DFT results

PtCu4O5 in P2/m | r²SCAN | nearest neighbours (Cu–O) 1.93 Å | nearest neighbours (Pt–O) 2.02 Å
C8H16Cl3N4S2Sb in P-1 | r²SCAN+rVV10 | nearest neighbours (N–H) 1.02 Å | nearest neighbours (H–C) 1.09 Å | nearest neighbours (N–C) 1.31 Å | nearest neighbours (C–S) 1.75 Å | nearest neighbours (H–Cl) 2.19 Å | nearest neighbours (Sb–S) 2.51 Å
GaPd7Ge2 in I4/mmm | r²SCAN | nearest neighbours (Pd–Ge) 2.48 Å | nearest neighbours (Pd–Ga) 2.75 Å | nearest neighbours (Pd–Pd) 2.75 Å
Tl2KSb in Cmcm | r²SCAN+rVV10 | nearest neighbours (Tl–Sb) 3.19 Å | nearest neighbours (K–Sb) 3.53 Å
Pt5Zn3 in Cmmm | r²SCAN | nearest neighbours (Pt–Zn) 2.60 Å | nearest neighbours (Pt–Pt) 2.71 Å
PaTl2Sb2S6 in C2/m | r²SCAN+rVV10 | nearest neighbours (Sb–S) 2.73 Å | nearest neighbours (Pa–S) 2.74 Å | nearest neighbours (Tl–S) 3.18 Å
B3S3Br3 in P21/c | r²SCAN+rVV10 | nearest neighbours (B–S) 1.80 Å | nearest neighbours (B–Br) 1.92 Å
Y4MgTe5 in I4/m | r²SCAN+rVV10 | nearest neighbours (Mg–Te) 2.91 Å | nearest neighbours (Y–Te) 3.05 Å
AlGaNb4C2 in P-6m2 | r²SCAN | nearest neighbours (Nb–C) 2.18 Å | nearest neighbours (Nb–Ga) 2.83 Å | nearest neighbours (Nb–Al) 2.87 Å
Re3Gd2Si5 in P4/mnc | r²SCAN | nearest neighbours (Re–Si) 2.46 Å | nearest neighbours (Gd–Si) 2.85 Å
Ga2TeS2 in I41md | r²SCAN+rVV10 | nearest neighbours (Ga–S) 2.29 Å | nearest neighbours (Ga–Te) 2.56 Å
PuEr2Cs2S6 in C2/m | r²SCAN+rVV10 | nearest neighbours (Pu–S) 2.69 Å | nearest neighbours (Er–S) 2.71 Å | nearest neighbours (Cs–S) 3.48 Å
KLiMn2Si4O12 in C2/m | r²SCAN+U | nearest neighbours (Si–O) 1.59 Å | nearest neighbours (Mn–O) 1.86 Å | nearest neighbours (Li–O) 2.09 Å | nearest neighbours (K–O) 3.04 Å
CrLi3F6 in C2/c | r²SCAN+U | nearest neighbours (Li–F) 1.83 Å | nearest neighbours (Cr–F) 1.90 Å
C12H12Cl2GaN in P2_1 | r²SCAN+rVV10 | nearest neighbours (H–C) 1.08 Å | nearest neighbours (C–C) 1.37 Å | nearest neighbours (N–C) 1.47 Å | nearest neighbours (Ga–C) 1.94 Å | nearest neighbours (Ga–Cl) 2.18 Å
Sr10N5BrCl4 in R-3m | r²SCAN | nearest neighbours (Sr–N) 2.62 Å | nearest neighbours (Sr–Cl) 3.13 Å | nearest neighbours (Sr–Br) 3.25 Å
Na2PdPb in C2/m | r²SCAN | nearest neighbours (Pd–Pb) 2.73 Å | nearest neighbours (Na–Pd) 2.88 Å
TiInCuSe3 in P2_1/m | r²SCAN | nearest neighbours (Cu–Se) 2.39 Å | nearest neighbours (Ti–Se) 2.49 Å | nearest neighbours (In–Se) 3.09 Å
Pd2CuBr6 in C2/c | r²SCAN+U+rVV10 | nearest neighbours (Cu–Br) 2.42 Å | nearest neighbours (Pd–Br) 2.44 Å
Ga4Cu4Zr3 in Immm | r²SCAN | nearest neighbours (Cu–Ga) 2.42 Å | nearest neighbours (Zr–Ga) 2.81 Å | nearest neighbours (Zr–Cu) 2.89 Å
Sr2Ir4Sn3Ge in P-4m2 | r²SCAN | nearest neighbours (Ir–Ge) 2.59 Å | nearest neighbours (Ir–Sn) 2.59 Å | nearest neighbours (Sr–Sn) 3.41 Å
AuNb3Ta6 in P2_1/m | r²SCAN | nearest neighbours (Ta–Ta) 2.75 Å | nearest neighbours (Ta–Au) 2.77 Å | nearest neighbours (Ta–Nb) 2.79 Å
MgAg8Ga4 in C2/m | r²SCAN | nearest neighbours (Ga–Ga) 2.79 Å | nearest neighbours (Ag–Ga) 2.83 Å | nearest neighbours (Mg–Ag) 2.83 Å | nearest neighbours (Ag–Ag) 2.84 Å
Sr2CuO2(CO3) in I4/m | r²SCAN | nearest neighbours (C–O) 1.28 Å | nearest neighbours (Cu–O) 1.95 Å | nearest neighbours (Sr–O) 2.50 Å